Compound	Space group	Case	Theory	Remark	Result
Al$_{2}$BaSn$_{2}$(100) surface	P4/nmm, no. 129	slab thickness = 7.6 Å	HSE06	-	theoretical band gap 0.00 eV
F$_{6}$RhZn(10-10) surface	R-3, no. 148	slab thickness = 5.8 Å	r2SCAN	-	magnetization M 0.12 μ_B/atom
GeOSe$_{2}$Sr	P2$_{1}$2$_{1}$2$_{1}$, no. 19	La$_\text{Sr}$, sublattice concentration 1/8	r2SCAN+D3(BJ)	-	total spin magnetic moment of the cell 1 Bohr magnetons; maximum spin magnetic moment on a single atom 0.204 Bohr magnetons
Co3Ru3Ge2Si	P-62m	-	PET-OMat-S (machine-learned potential)	-	V/N 13.0 Å³ per atom
MgNi$_{2}$Ta(110) surface	P4/mmm, no. 123	slab thickness = 4.3 Å	PET-OMat-S (machine-learned potential)	-	surface energy σ 1.50 J/m²
AsCuZn(110) surface	F-43m, no. 216	slab thickness = 10.1 Å	r2SCAN+rVV10	-	surface energy σ 1.04 J/m²
NbO$_{6}$Pb$_{2}$Zr	R3m, no. 160	Cu$_\text{Pb}$ (site 1 of 2), sublattice concentration 1/8	PBEsol	-	density of states within about 0.4 eV of the Fermi energy 0.317 states/eV per atom
Ag$_{2}$Al$_{4}$MoNb	Pmm2, no. 25	Va$_\text{Al}^{×}$ (site 1 of 4), 32-atom supercell, referenced to the pure elements	r2SCAN	-	energy of formation 2.76 eV
MnOF2	P21/c	(010) surface, 9.8 Å film	PBEsol+DMFT	-	maximum dynamically screened moment of a d shell in the paramagnetic state 4.702 Bohr magnetons; maximum short-time (τ = 0) d-shell moment 4.737 Bohr magnetons
La$_{2}$Ni$_{9}$Si	Cmmm, no. 65	Va$_\text{La}^{×}$, 36-atom simulation cell	r2SCAN+rVV10	-	density of states within about 0.4 eV of the Fermi energy 1.037 states/eV per atom
BaGe$_{3}$Ir	I4mm, no. 107	Pb$_\text{Ge}$ (4-fold site), sublattice concentration 1/15	r2SCAN+rVV10	-	ΔE$_{sub}$ 0.65 eV
Mg$_{2}$Pd$_{2}$Sc(10-10) surface	P-3m1, no. 164	slab thickness = 11.7 Å	r2SCAN	-	density of states within about 0.2 eV of the Fermi energy 0.448 states/eV per atom
AsSTh(101) surface	P4/nmm, no. 129	slab thickness = 10.7 Å	PBEsol	-	theoretical band gap 0.00 eV
N$_{4}$Nb$_{2}$TaTi(110) surface	P4mm, no. 99	slab thickness = 4.3 Å	r2SCAN	-	E$_{vac}$ − E$_{F}$ 2.84 eV
K2NiF4-type dicalcium silicate	-	Ru$_\text{Si}$, sublattice concentration 1/5	AK13	-	total spin magnetic moment of the cell 2 Bohr magnetons; maximum spin magnetic moment on a single atom 1.428 Bohr magnetons
YCu2Ga2	P4/nmm	(100) surface, 8.1 Å film	r2SCAN	-	surface energy σ 1.43 J/m²
Ni$_{4}$Pd$_{3}$Pt	I4/mmm, no. 139	-	WC	-	density of states within about 0.2 eV of the Fermi energy 1.593 states/eV per atom; spin polarization near the Fermi level -68.93 %; maximum spin magnetic moment on a single atom 0.783 Bohr magnetons
GeLaTi(100) surface	P4/nmm, no. 129	slab thickness = 10.3 Å	PBEsol+DMFT	-	maximum dynamically screened moment of a d shell in the paramagnetic state 0.478 Bohr magnetons; maximum short-time (τ = 0) d-shell moment 1.680 Bohr magnetons; quasiparticle mass enhancement 1.203
Si$_{4}$Ti$_{2}$V$_{3}$(100) surface	P2$_{1}$/c, no. 14	slab thickness = 12.1 Å	HSE06	-	theoretical band gap 0.00 eV
CaGa$_{2}$In$_{2}$Ti$_{2}$	Imm2, no. 44	-	HSE03	-	theoretical band gap 0.00 eV
HfPdTi	Pnma, no. 62	-	SevenNet-0 (machine-learned potential)	-	Debye temperature (elastic) 121.8 K
AsInTeZn(11-20) surface	R3m, no. 160	slab thickness = 10.7 Å	HSE06	-	theoretical band gap 1.49 eV
BaCuScTe$_{3}$(001) surface	P2$_{1}$/m, no. 11	slab thickness = 9.2 Å	r2SCAN+D3(BJ)-ATM+SOC	doubtful: it includes the strain energy of another functional's geometry	surface energy σ 0.43 J/m²
MgSe$_{4}$SiTl$_{2}$	I-42m, no. 121	-	PBEsol	-	elastic stiffness coefficient c$_{33}$ 80.13 GPa; elastic stiffness coefficient c$_{44}$ 10.83 GPa; Γ-point frequency of the computational cell's topmost phonon branch 403.7 1/cm; ν$_{H}$ 0.317; polycrystalline longitudinal elastic wave velocity v$_{l}$ 2.785 km/s; v$_{t}$ (polycrystal) 1.442 km/s